Computed values

According to DFT (r2SCAN), gamma-Nb$_5$Si$_3$ (species: N2) has an energy released on N$_2$ uptake of 3.66 eV per molecule and a N$_2$ mass uptake (step 1) of 23 %.